According to GGA-PBEsol, H on N's site in wurtzite AlN (P63mc) (charge -1, 1 unpaired electron, H relaxed off the site, like an interstitial beside a vacancy) (remark: from a small supercell, whose images affect the defect strongly) has a shortest H–Al distance among the neighbors of H and of its initial site of 1.73 Å, a H–Al stretching force constant for the nearest Al among the neighbors of H and of its initial site of 4.2 eV/Å², a hydrogen–aluminum separation (2nd–3rd closest Al atoms neighbouring H or its initial position) of 1.96 Å, a H–Al stretching force constant for the 2nd to 3rd nearest Al atoms among the neighbors of H and of its initial site of 0.2 eV/Å², a d(H–N) for the 2 closest N neighboring H or its starting site of 2.31 Å and a H–N stretching force constant for the 2 nearest N atoms among the neighbors of H and of its initial site of 2.6 eV/Å². At the r2SCAN meta-GGA level, an interstitial hydrogen atom in sapphire (aluminum oxide) (in the q = +1 charge state) shows a distance between H and its 2nd closest neighboring Al atom of 2.10 Å, a bond-stretching force constant between hydrogen and its 2nd closest aluminum atom of 3.7 eV/Å², a H–O distance (3rd nearest O atom) of 2.15 Å, a H–O stretching force constant for the 3rd nearest O atom of -0.5 eV/Å², a distance between H and its 4th closest O neighbour of 2.27 Å and a H–O stretching force constant for the 4th nearest O atom of -0.6 eV/Å². According to GGA-PBEsol, a hydrogen substitutional on phosphorus in B3 aluminum phosphide (neutral, H relaxed off-center, resembling a vacancy-interstitial pair) has a d(H–Al) for the 2 closest Al neighboring H or its starting site of 1.81 Å, a H–Al stretching force constant for the 2 nearest Al atoms among the neighbors of H and of its initial site of 2.1 eV/Å², a d(H–P) for the 4 closest P neighboring H or its starting site of 3.11 Å, a H–P stretching force constant for the 4 nearest P atoms among the neighbors of H and of its initial site of 0.9 eV/Å², a d(H–Al) for the 3rd–4th closest Al atoms among the neighbours of H and of its original site of 3.15 Å and a stretching constant k(H–Al) for the 3rd–4th nearest Al among atoms neighboring H or its starting site of 0.1 eV/Å². At the GGA-PBEsol level, a hydrogen substitutional on arsenic in AlAs (aluminum arsenide) (charge state +2, H relaxed off-center) shows a d(H–Al) for the 2 closest Al neighboring H or its starting site of 1.92 Å, a H–Al stretching force constant for the 2 nearest Al atoms among the neighbors of H and of its initial site of 0.6 eV/Å², a d(H–Al) for the 3rd–4th closest Al atoms among the neighbours of H and of its original site of 3.65 Å and a stretching constant k(H–Al) for the 3rd–4th nearest Al among atoms neighboring H or its starting site of -0.2 eV/Å².